Ti4CO (No. 109) by r²SCAN -> ΔE_f -1.38 eV per atom
AgIn2AsTe2 (No. 9), temperature: 600, bands: hse06, carriers: electrons, doping: 19 by AMSET without the carriers' screening of phonons (r2SCAN's bands fitted to HSE06's, with spin-orbit coupling) -> n-type Seebeck coefficient S (10¹⁹ cm⁻³, 600 K, AMSET) -94 μV K⁻¹
Li6Au3Tl (P21/m) by r²SCAN -> V/N 16.2 Å³ per atom
ZnBe2Se3 (No. 9) by HSE06 -> calculated energy band gap 3.51 eV
Sr3AlAs3 (No. 64) by r²SCAN -> crystallographic density D_x 4.24 g cm⁻³, formation energy with respect to competing phases -42 meV per atom, cohesive energy per atom 3.79 eV per atom [experimental value: Sr3AlAs3 (orthorhombic): density 4.29 g/cm³ (200 K, from X-ray cell)]
KGdS4 (No. 125), temperature: 300 by HSE06 -> proportion of heat-carrying phonon scattering due to 4-phonon interactions at 300 K (Peierls-Boltzmann equation, HSE06 hybrid functional) 8.7 %, κ-weighted median phonon MFP (HSE06, BTE, 300 K) 25.2 nm
Au2ZnAl2 (P-3m1) by r²SCAN -> ΔE_f -0.36 eV per atom
SmAgAs2 (No. 62) by r²SCAN (remark: 4f moments left out) -> total magnetic moment per atom 0.00 μB/atom
ZnGe(PO4)2 (C2/m) by r2SCAN+rVV10 -> V/N 10.5 Å³ per atom
Zr2CuGe4 (No. 63), (151) slab by r2SCAN+rVV10 -> E_surf 1.76 J/m^2
Mg2Nb2VO8 (No. 15) by derived from displacements and Berry phases for the dielectric response (r2SCAN+U) -> wavenumber of the lowest infrared-active vibration 107 1/cm
KMnPO4 (potassium manganese phosphate) (No. 2) by r2SCAN+U -> compression modulus 33 GPa
La2Ge2Se (R-3m), (01-15) surface by r2SCAN+D4 -> E_surf 0.67 J/m^2
K2CuP (Cmcm) by BSE on r2SCAN -> linear dichroism at the P 1s absorption edge 0.15 Mb, BSE depth of the lowest-energy P K-edge XAS peak below the CBM -0.6 eV
PdSbAs (No. 198) by r²SCAN -> modulus of rigidity 47 GPa, Young's modulus (Y) 123 GPa
Li2NiGa (No. 216), (331) slab, without spin polarization by r²SCAN -> E_surf 0.98 J/m^2
Sc6Sb5S (No. 12) by r²SCAN -> total magnetic moment per atom 0.00 μB/atom
In5As3S3 (Pmm2) by r²SCAN -> compression modulus 35 GPa
delafossite YCuO2 (No. 166) by a fit to the RPA's screening (on r2SCAN's bands) -> inverse screening length μ 1.33 Å⁻¹
Ca2BiMnO6 (No. 14) by r²SCAN -> crystallographic density D_x 5.94 g cm⁻³, formation energy with respect to competing phases 60 meV per atom, cohesive energy per atom 4.94 eV per atom
TlSn3Te4 (No. 65) by r2SCAN+rVV10 -> V/N 31.7 Å³ per atom
Pd2InSn2 (No. 127) by r2SCAN, with independent particles -> film extinction coefficient at 248 nm 2.54, thin-film refractive index (n) at λ = 248 nm 1.42
Pd6Ag3Ge (No. 11), (001) slab by r²SCAN -> E_surf 1.32 J/m^2
IrVO5 (No. 15) by r2SCAN+U -> ΔE_f -1.54 eV per atom